Crystal  Symmetry  System  Theory  Remark  Result
Ti2ZrSe6  C2/m  -2% equibiaxial strain in (001)  rev-vdW-DF2  -  volume 23.3 Å3/atom
Sc2BaTe4O12  P-1  -2.4% uniaxial deformation along [100]  r2SCAN  -  longest Sc–X distance (X = first-shell neighbor) 2.202 Å; avg. transverse strain εT 1.220 %
InAlTeS2  Cm  -  HSE06+D3(BJ)  -  calculated minimum direct energy gap 1.153 eV; harmonic average of the effective mass of holes over crystal directions 0.512 m_e
Ti2CrCN2  Fmm2  at 8 GPa  r2SCAN+rVV10  -  density of states within about 0.4 eV of the Fermi energy 0.260 states/eV per atom; maximum spin magnetic moment on a single atom 2.231 μB
C14H12F4I2N2  P21/c  -  rVV10  -  formation energy -0.32 eV atom⁻¹
In2Ca2SrAs4  P1  ordered, space group P1  HSE06  -  calculated bandgap energy 0.88 eV
HgPb2SnS4  C2/m  -  PET-OMat-S (machine-learned potential)  -  volume 25.4 Å3/atom
scheelite-type MoCaO4  -  -1% equibiaxial strain in (001)  LDA  -  energy difference ΔE with respect to the unstrained lattice 1.616 meV atom⁻¹; mean biaxial stress (tension positive) -2.178 GPa
C2H6Br5SeTa  Cmc21  -  r2SCAN+D3(BJ)  -  density 3.851 g/cm³; nearest-neighbor distance averaged over all atoms 1.698 Å; cell parameter a 8.458 Å; lattice parameter b 12.28 Å; unit-cell parameter c 11.45 Å; mean distance between the Br site and its first-shell neighbors 2.478 Å
Zn4NiAuGa2  P4/mmm  -  PBEsol  -  formation energy -0.06 eV atom⁻¹
VNbBr6  Fm-3m  at a pressure of 2 GPa  r2SCAN  -  cell parameter a 10.19 Å; density 3.917 g/cm³; nearest-neighbor distance averaged over all atoms 2.536 Å; shortest bond length from V to its first coordination sphere 2.560 Å; longest V–X distance (X = first-shell neighbor) 2.560 Å; volumetric strain -4.978 %
GaSrSiH  P3m1  +2.4% equibiaxial strain in (10-10)  SOGGA  doubtful: the differences between the cells may be largely numerical noise or rounding; without LO-TO splitting  highest phonon wavenumber at q = 0 (without LO–TO splitting) 1085 cm⁻¹
Na2Zn2GeSn  P-6m2  -  BEEF-vdW  -  formation energy -0.07 eV atom⁻¹
Ni6PtPd3  Pm  Pm-ordered, unlike-pair fraction 18%  r2SCAN  -  density of states within about 0.4 eV of the Fermi energy 0.873 states/eV per atom; spin polarization near EF -64.46 %; maximum spin magnetic moment on a single atom 1.022 μB; E_rel (reference: Pm ordering, 54% unlike pairs) -15.17 meV atom⁻¹
GaAlPBi  Pmn21  -  r2SCAN+rVV10  -  volume 25.3 Å3/atom
Ga2Y2ScN5  Imm2  -  PBEsol  -  density 4.991 g/cm³; nearest-neighbor distance averaged over all atoms 2.068 Å; cell parameter a 3.445 Å; lattice parameter b 3.454 Å; unit-cell parameter c 24.17 Å; average distance from the Y site to its 4 nearest neighbors 2.215 Å